| crystal | space group | theory | result |
|---|---|---|---|
| V$_3$S$_5$ (vanadium sulfide) | P$\bar{1}$ | r²SCAN | Drude plasma frequency 0.74 eV; √⟨v_F²⟩ 1.03 ×10⁵ m/s; bulk resistivity × electron mean free path 103 ×10⁻¹⁶ Ω m²; lowest free-carrier plasma energy 0.62 eV; plasma frequency along the direction where it is highest 0.86 eV; resistivity scaling figure of merit ρλ for the best axis 80.0 ×10⁻¹⁶ Ω m² |
| C$_6$H$_7$ClINO$_4$ | P$\bar{1}$ | r²SCAN+rVV10 | number of electrons in occupied 2p states per N atom 3.8; occupied N 2p band centre relative to the VBM -8.53 eV; number of electrons in occupied 5p states per I atom 4.9; occupied I 5p band centre relative to the VBM -1.30 eV; number of electrons in occupied 3p states per Cl atom 1.4; occupied Cl 3p band centre relative to the VBM -8.68 eV |